MgO, N dopant on an O site, charge -1, atom: Mg with 1 N at 2.05 Å and 5 O at 2.14 to 2.15 Å, 2.1 Å from the defect by r2SCAN ΔSCF (remark: such values missed their lab check, which had only other elements; the frozen core may make Mg's shifts 10 to 20% too large) -> Mg 2p core-level shift relative to the perfect crystal -1.03 eV, initial-state component of the magnesium 2p XPS chemical shift, referenced to the defect-free host -0.92 eV, ΔE_B(Mg 2p) due to final-state effects (vs. the pristine host) -0.11 eV